First-principles data

We ran DFT (PBEsol) on the RP-type layered perovskite Ca4Ti3O10 ((001) layer biaxially strained by 0%, P21/c space group) (remark: not checked against measurements; the Ruddlesden-Popper cell can't hold tilts that may lower it) and found that its strain energy relative to the stress-free cell is 6.9 meV per formula unit and its mean in-plane stress (positive if tensile) is 0.0 GPa. When B on Mg's site next to B on Mg's site in MgO (space group Fm-3m) (charge +2, Ci symmetry, atom: the other of the defect's two B, with 3 O and 3 Mg as neighbours) is calculated with DFT (r2SCAN), the on-site force constant (stiffest axis, with all other atoms held) is 45.2 eV/Å², the on-site force constant (middle axis, with all other atoms held) is 38.8 eV/Å² and the on-site force constant (softest axis, with all other atoms held) is 17.6 eV/Å². When an O vacancy with added 2 H near the interface of SiO2 on Si(001) (model 3) (in the amorphous SiO2, 0.4 Å away from interface 1) is calculated with HISS (remark: one site in one model; shallow levels aren't counted), the stable charge across the gap of Si is 0.00 e. When Os diffusion via vacancies in nickel monoaluminide (NiAl) (space group Pm-3m) (initial Os substitution on the Al sublattice with an Al vacancy, most stable pair places Os on a Ni site, chemical-potential bounds set by the pure elements or zero vacancy formation energy, no other compounds considered) is calculated with PBEsol on r2SCAN geometries (remark: the same calculation in r2SCAN missed its lab check; a lower, disordered structure isn't counted; an upper bound; diffusion in real samples may be far faster), the activation energy of diffusion with equilibrium vacancies (Ni-rich) is 2.67 eV and the activation energy of diffusion with equilibrium vacancies (Al-rich) is 3.79 eV. When a C atom (in C4F5; bonded to 2 F and C; C-F 1.31 Å, C-C 1.33 Å) of reacted hexafluorobutadiene (split into C4F5 (on Si) and F (on Si)) on Si(100)-(2×1), with one F on each dimer atom (coverage 0.85 per nm²) is calculated with r2SCAN ΔSCF on r2SCAN+rVV10 geometries (remark: its lab check passed, but had no case like this; other products may be lower), the core-level C 1s binding energy (from the vacuum level of the adsorbate-free surface, calibrated to one measured line) is 294.87 eV. When the reaction Si-H + HBr → Si-Br + H2 of one molecule with one Si-H bond in hydrogenated amorphous silicon, with 10% H (modelled as H12Si108) (at one 1.5 Å bond picked as typical, with the attacked Si bonded to H at 1.50, Si at 2.38, Si at 2.39 and Si at 2.41 Å, and the leaving H to 1 Si, before the molecule comes) is calculated with r2SCAN+rVV10 (remark: a learned potential made the glass), the Bader charge of the attacked Si is 0.58 e and the Bader charge of the leaving H is -0.64 e. When SiMe3Cl adsorbed on AlN(10-10), with one NH2 on each top Al and one H on each top N (molecular adsorption, coverage 1.08 nm⁻²) is calculated with r2SCAN+rVV10, the net Bader charge on the adsorbate is -0.01 e and the vacuum level shift on adsorption is 0.01 eV. We ran rev-vdW-DF2 with HSE06 band edges on the point defect Si_Zn in ordered Mg0.5Zn0.5O (space group Pmc21) (ordered alloy, elemental reference states for all atomic chemical potentials) (remark: not checked against measurements) and found that its formation energy with Fermi level in mid gap is -3.87 eV and its most stable charge with Fermi level in mid gap is 2 e. We ran DFT (r2SCAN) on the point defect Ta_i in baddeleyite-type hafnium dioxide (in the q = +3 charge state) (remark: such values missed their lab check; the ground state's spin is unsure) and found that its initial-state O 1s binding-energy shift from the perfect crystal (one atom 2.0 Å from the defect's centre, the lower in value of 2 sorts there) is 1.16 eV, its initial-state O 1s binding-energy shift from the perfect crystal (one atom 2.0 Å from the defect's centre, the higher in value of 2 sorts there) is 1.61 eV, its initial-state O 1s binding-energy shift from the perfect crystal (one atom 2.1 Å from the defect's centre, the 3rd highest in value of 3 sorts there) is 1.06 eV, its initial-state O 1s binding-energy shift from the perfect crystal (one atom 2.1 Å from the defect's centre, the 2nd highest in value of 3 sorts there) is 1.33 eV, its initial-state O 1s binding-energy shift from the perfect crystal (one atom 2.1 Å from the defect's centre, the highest in value of 3 sorts there) is 1.40 eV and its initial-state O 1s binding-energy shift from the perfect crystal (one atom 2.3 Å from the defect's centre) is 0.98 eV. We ran HSE06 on r2SCAN+rVV10 geometries on rock-salt AlN co-doped with 8.33 at.% Ga and 8.33 at.% Lu (cation basis) (unstressed, disorder represented by a single Al40Ga4Lu4N48 quasirandom cell) (remark: the same calculation in r2SCAN+rVV10 missed its lab check) and found that its energy relative to the wurtzite phase is 358.5 meV per formula unit. We ran r2SCAN with semicore states on an O atom (bonded to 3 In and 1 Ga at 2.10 to 2.36 Å) in amorphous ternary oxide containing indium and gallium in a mole ratio of 2 to 1 (quenched structure 4, no defects) (remark: such values missed their lab check; a learned potential made the glass) and found that its quadrupole coupling C_Q of ¹⁷O is 2.92 MHz. We ran RPBE at r2SCAN's lattice on the Zr_La–H_i complex in hexagonal lanthanum(III) oxide (charge +2, C1 symmetry, local vibrational mode: the highest of 3 found about its light atoms, mainly a stretch of O-H) (remark: the structure may be metastable in r2SCAN; further local modes may be missing; rough, as the stretch pulls hard on its neighbours) and found that its harmonic wavenumber is 3092 cm-1. When AlN, layered hexagonal, buckling suppressed by constraint, cation-site dopants Li (2.08%) and Si (4.17%) (unstressed, disorder represented by a single Al45Si2LiN48 quasirandom cell) is calculated with r2SCAN+rVV10 (remark: not checked against measurements), the energy relative to the wurtzite phase is 217.1 meV per formula unit. When the reaction Al(CH3)2Cl* + CuCl* → Al(CH3)2Cl2* + Cu* on Al/Cu-terminated η2-CuAl(001) (axes b < c < a) is calculated with harmonic transition-state theory on RPBE//rev-vdW-DF2, the log10 of the forward rate constant in s⁻¹ (200 °C, per site at unit coverages) is -0.5, the log10 of the forward rate constant in s⁻¹ (300 °C, per site at unit coverages) is 1.7, the log10 of the forward rate constant in s⁻¹ (400 °C, per site at unit coverages) is 3.2 and the log10 of the backward rate constant in s⁻¹ (300 °C, per site at unit coverages) is 3.6. When an O atom (bonded to 2 In and 2 Zn; 2.54 Å from the defect) at two interstitial H from a split H2 (charge 0; as one H on metal and a hydroxyl; the metals nearest to either H are Zn at 1.7 Å, Zn at 1.8 Å, Zn at 2.2 Å, In at 2.6 Å and In at 2.8 Å) in a-In–Ga–Zn–O with cation ratio In:Ga:Zn = 2:1:3 is calculated with LAK on r2SCAN geometries (remark: such values missed their lab check; a learned potential made the glass), the quadrupole coupling C_Q of ¹⁷O is 1.89 MHz. When zincblende ZnS with 33.3% Cd cation substitution (unstressed, disorder represented by a single Zn32Cd16S48 quasirandom cell) is calculated with r2SCAN+rVV10, the volume per cation site is 42.16 Å³.